Computed values

Within PBEsol, CoAl2Ni in Cm, no. 8 is found to have a volume of 12 Å³ per atom.
NbMo4 in R-3m, no. 166 was studied in PBEsol, where its ΔEf equals 0.3 eV atom⁻¹.